Relaxed structures from a DFT study of the reaction SiHCl3* → SiHCl2* + Cl* on Si-terminated CoSi2(111) precovered with 3.6 CO per nm²

They can include metastable forms and reference structures, such as a clean host or a free molecule. Learned potentials proposed many of the starting structures, and made any amorphous part.

A slab (C4Co36O4Si72), relaxed in rev-vdW-DF2 with the first 54 atoms held:
116
Lattice="11.3475 0 0 -5.6737 9.8272 0 0 0 30" pbc="T T F"
Si 0 2.184 6
Si 3.783 2.184 6
Si 7.565 2.184 6
Si -1.891 5.46 6
Si 1.891 5.46 6
Si 5.674 5.46 6
Si -3.782 8.735 6
Si 0 8.735 6
Si 3.783 8.735 6
Co 1.891 1.092 6.772
Co 5.674 1.092 6.772
Co 9.456 1.092 6.772
Co 0 4.368 6.772
Co 3.783 4.368 6.772
Co 7.565 4.368 6.772
Co -1.891 7.643 6.772
Co 1.891 7.643 6.772
Co 5.674 7.643 6.772
Si 0 0 7.544
Si 3.783 0 7.544
Si 7.565 0 7.544
Si -1.891 3.276 7.544
Si 1.891 3.276 7.544
Si 5.674 3.276 7.544
Si -3.783 6.552 7.544
Si 0 6.552 7.544
Si 3.783 6.552 7.544
Si 1.891 1.092 9.088
Si 5.674 1.092 9.088
Si 9.456 1.092 9.088
Si 0 4.368 9.088
Si 3.783 4.368 9.088
Si 7.565 4.368 9.088
Si -1.891 7.643 9.088
Si 1.891 7.643 9.088
Si 5.674 7.643 9.088
Co 0 0 9.861
Co 3.783 0 9.861
Co 7.565 0 9.861
Co -1.891 3.276 9.861
Co 1.891 3.276 9.861
Co 5.674 3.276 9.861
Co -3.783 6.552 9.861
Co 0 6.552 9.861
Co 3.783 6.552 9.861
Si 0 2.184 10.633
Si 3.783 2.184 10.633
Si 7.565 2.184 10.633
Si -1.891 5.46 10.633
Si 1.891 5.46 10.633
Si 5.674 5.46 10.633
Si -3.782 8.735 10.633
Si 0 8.735 10.633
Si 3.783 8.735 10.633
Si -0.015 0.03 12.162
Si 3.755 -0.001 12.167
Si 7.572 -0.001 12.161
Si 1.881 3.264 12.177
Si 5.678 3.294 12.177
Si 9.427 3.269 12.162
Si -3.78 6.549 12.167
Si -0.011 6.576 12.167
Si 3.754 6.568 12.177
Co 3.791 2.179 12.948
Co -1.885 5.454 12.946
Co 1.86 5.456 12.948
Co 5.662 5.489 12.949
Co -3.814 8.733 12.946
Co -0.012 8.764 12.947
Co -0.034 2.203 12.998
Co 7.553 2.167 12.998
Co 3.792 8.755 12.996
Si 1.881 1.099 13.691
Si 5.659 1.097 13.721
Si -0.017 4.379 13.723
Si 3.769 4.375 13.685
Si 7.552 4.378 13.691
Si -1.906 7.651 13.682
Si 1.874 7.651 13.691
Si 5.662 7.653 13.722
Si 9.441 1.1 13.751
Si 3.805 2.172 15.229
Si 1.823 5.447 15.23
Si -1.871 5.479 15.218
Si 5.649 5.527 15.23
Si -3.826 8.71 15.218
Si -0.05 8.785 15.219
Si -0.036 2.234 15.279
Si 7.516 2.169 15.28
Si 3.796 8.742 15.279
Co 1.872 1.106 16.002
Co 3.758 4.381 15.998
Co 7.539 4.388 16.003
Co -1.917 7.658 16.008
Co 1.864 7.653 16.002
Co 5.651 1.111 16.36
Co 9.43 1.107 16.378
Co -0.022 4.38 16.356
Co 5.644 7.659 16.358
Si 0.075 0.059 16.637
Si 1.968 3.241 16.646
Si 5.643 3.402 16.642
Si 9.345 3.354 16.634
Si 3.666 6.502 16.643
Si 1.856 9.732 16.637
Si -3.719 6.519 16.653
Si -0.027 6.667 16.652
Si -2 9.788 16.652
C 9.428 1.109 18.127
C 5.621 1.161 18.104
C 0.022 4.38 18.101
C 5.613 7.614 18.102
O 9.425 1.111 19.288
O 5.611 1.185 19.265
O 0.037 4.377 19.263
O 5.594 7.598 19.264
